| formula | method | Sommerfeld coefficient γ [mJ/(mol K²)] |
|---|---|---|
| KHg2-type SrAl2 | PBEsol with the coupling to phonons | 2.00 |